Calculated properties

θ-Al₂O₃ (space group C2/m), Hf_Al-Si_Al associate, Cs geometry, charge q = 0 by PBEsol at r2SCAN's lattice → mean separation of the defect's silicon atom from 3 neighbouring oxygen atoms 1.728 Å
monoclinic HfO₂ (space group P2₁/c), Si_Hf-Cuᵢ associate, charge state -1, C1 symmetry by RPBE at r2SCAN's lattice → mean separation of the defect's silicon atom from 3 neighbouring oxygen atoms 1.712 Å